Simulation summary

1. amorphous InGaZnO4, O atom (bonded to 2 In and 2 Zn; 2.78 Å from the defect) at interstitial H (charge +1; as a hydroxyl; nearest metals Ga at 2.4 Å, Zn at 2.5 Å, Zn at 2.7 Å, Zn at 2.8 Å and Ga at 2.9 Å): r2SCAN meta-GGA (remark: not checked against measurements; a learned potential made the glass; includes a lasting rearrangement of the glass; without the cell's charged background, about 0.2 eV higher per unit of positive charge; with the core hole its sign may differ) initial-state O 1s binding-energy shift (relative to its element's mean in the defect-free film) -0.57 eV, initial-state O 1s binding-energy shift (relative to the same atom without the defect) -0.28 eV
2. amorphous In-Ga-Zn oxide (In:Ga:Zn = 4:2:3), O atom (bonded to 1 In, 1 Ga and 1 Zn; 3.57 Å from the defect) at an O vacancy (charge +2; the missing O was bonded to 1 In, 1 Ga and 1 Zn; nearest metals Zn at 2.2 Å, In at 2.2 Å, Ga at 2.3 Å, Zn at 3.3 Å and In at 3.4 Å): r2SCAN meta-GGA (remark: not checked against measurements; a learned potential made the glass; without the cell's charged background, about 0.2 eV higher per unit of positive charge; with the core hole its sign may differ) initial-state O 1s binding-energy shift (relative to its element's mean in the defect-free film) -0.14 eV, initial-state O 1s binding-energy shift (relative to the same atom without the defect) 0.07 eV